{"formula": "gas-phase insertion reaction of SiHCl with SiH3N(CH3)2 giving CH3N(CH3)SiH2SiH2Cl", "xc": "PW6B95-D3(BJ)//ωB97X-D3(BJ)", "remark": "the same calculation in ωB97M-V missed its lab check on activation energies", "Δ‡H at 298 K (singlet PES, referenced to separated reactants) [kJ mol⁻¹]": -40.5}
{"formula": "gas-phase formation of GeH2(OCH3)2 and H2 from GeH3OCH3 and CH3OH by protonolysis", "xc": "CCSD(T)//ωB97X-D3(BJ)", "remark": "the same calculation in ωB97M-V missed its lab check on activation energies; its basis overbinds saddles with such heavy atoms, so the barrier is probably too low", "Δ‡H at 298 K (singlet PES, referenced to separated reactants) [kJ mol⁻¹]": 143.5}
{"formula": "the gas-phase ligand exchange MoH2(EtCp)2 + SiH3N(CH3)2 → MoH(N(CH3)2)(EtCp)2 + SiH4", "xc": "PBE0-D3(BJ)//ωB97X-D3(BJ)", "remark": "not checked against measurements; part of the path wasn't followed, so the barrier may be higher", "Δ‡H at 298 K (singlet PES, referenced to separated reactants) [kJ mol⁻¹]": 205.5}
{"formula": "protonolysis reaction WF6 + CH3C(O)OH → W(CH3C(O)O)F5 + HF in the gas phase", "xc": "PBE0-D3(BJ)//ωB97X-D3(BJ) (ωB97X-V for some structures)", "remark": "the same calculation in ωB97M-V missed its lab check on activation energies", "Δ‡H at 298 K (singlet PES, referenced to separated reactants) [kJ mol⁻¹]": 45.8}